Task: estimate the MACE-MPA-0 (machine-learned potential) result for Ti8Pd2CoCu [C2/m].
Answer: aggregate shear-wave velocity VS 2.830 km/s and Debye temperature derived from elastic moduli 379.5 K

Q: What does GGA-PBEsol give for a Cu-on-Au substitution (Cu_Au) in ZrAu2Ga [Fm-3m] (substituted fraction x = 1/16)?
A: The ΔE_sub is 0.5 eV.

Task: estimate the r2SCAN meta-GGA result for ordered Zr0.375Ti0.625Si [Pm].
Answer: ΔEf -0.8 eV atom⁻¹

Q: What does DSH give for CaAl2O4 [P21/m]?
A: The calculated largest energy gap near the Fermi level is 8.756 eV and the calculated energy separation between the highest filled and lowest empty states is 8.756 eV.

Task: estimate the HSE06 hybrid DFT result for a neutral Bi vacancy in PtPd9Bi2 [P4/mmm] (24-atom cell).
Answer: mean density of states in a window of roughly ±0.4 eV centred on EF 0.830 states/eV per atom

Task: estimate the r2SCAN meta-GGA result for V substituting for Cu in chalcopyrite CuGaTe2 [I-42d] (1 in 10).
Answer: calculated largest energy gap near the Fermi level 0.302 eV and calculated energy separation between the highest filled and lowest empty states 0.000 eV
Experimentally, undoped CuGaTe2 (chalcopyrite, I-42d) has a band gap of 1.23 eV.

Task: estimate the r2SCAN+SOC result for Ga3BN2P2(11-20) surface [P3m1] (thickness t = 5.0 Å) (remark: doubtful: it includes the strain energy of another functional's geometry).
Answer: surface energy 0.8 J/m2

Q: What does AM05 give for the (100) surface of In5P4As [I-4] (4.7 Å film) (remark: doubtful: it includes the strain energy of another functional's geometry)?
A: The surface energy is 0.9 J/m2.

Task: estimate the HSE06 hybrid DFT result for Co2AgAl3(1 1 0) surface [P4/mmm] (thickness t = 6.0 Å).
Answer: mean density of states in a window of roughly ±0.2 eV centred on EF 0.402 states/eV per atom

Q: What does GGA-PBEsol give for Ti4IrCu(1 1 0) surface [P4/mmm] (thickness t = 4.2 Å)?
A: The surface energy is 2.2 J/m2.

Task: estimate the HSE06 hybrid DFT result for the (001) surface of NiBiSe [P213] (6.1 Å film).
Answer: ionisation energy 4.8 eV

Task: estimate the r2SCAN-L result for a neutral vacant Au site (Va_Au) in Pd4AuAl [C2/m] (36-atom supercell, referenced to the pure elements) (remark: doubtful: it includes the strain energy of another functional's geometry).
Answer: ΔEf 1.2 eV

Q: What does HSE06 hybrid DFT give for a K-on-Li substitution (K_Li) in Li3NbO4 [I-43m] (substituted fraction x = 1/12)?
A: The average distance from the impurity site to the 6 nearest atoms is 2.521 Å and the volumetric strain based on volume per atom is 13.32 %.

Task: estimate the PET-OMat-S (machine-learned potential) result for Ru substituting for Co in Fe3Co4Al [P4/mmm] (1 in 16).
Answer: ΔE_sub 0.5 eV

Q: What does TM give for Na2LiCoH6(11-20) surface [P-3m1] (thickness t = 10.0 Å)?
A: The calculated lowest direct band-gap energy E_dir is 1.572 eV.

Q: What does TM give for a Pb-on-As substitution (Pb_As) in MgPd7Sb2As2 [C2/m] (substituted fraction x = 1/8) (remark: doubtful: it includes the strain energy of another functional's geometry)?
A: The ΔE_sub is 0.9 eV.